| formula | system | method | remark | lower limit of lg(r_TiN(100)/r_SiO$_{2}$) at 150 °C | lower limit of lg(r_TiN(100)/r_SiO$_{2}$) at 250 °C | lower limit of lg(r_TiN(100)/r_SiO$_{2}$) at 350 °C | log10(r_TiN(100)/r_SiO$_{2}$) upper bound (150 °C) | log10(r_TiN(100)/r_SiO$_{2}$) upper bound (250 °C) | log10(r_TiN(100)/r_SiO$_{2}$) upper bound (350 °C) |
|---|---|---|---|---|---|---|---|---|---|
| bare TiN(100) versus amorphous SiO2 with 4.1 OH per nm² | initial uptake of (benzene)(1,3-cyclohexadiene)ruthenium after the inhibitor acetylacetone (enol) (100 Pa; a full layer wherever it stays), precursor at 10 Pa | transition-state theory on rev-vdW-DF2//r2SCAN+rVV10 (no better than guessing on published processes) | this method missed its lab check on sticking probabilities; first steps on ideal surfaces, not a film's selectivity; one patch of a glass that a learned potential made; the limits are for a further step that takes 1 s or no time; the slab has a lower form; this approach missed its lab check on selectivity; uptake on SiO2 may be too low; uptake on TiN(100) may be too low | -62.4 | -50.4 | -42.2 | -59.1 | -45.1 | -35.5 |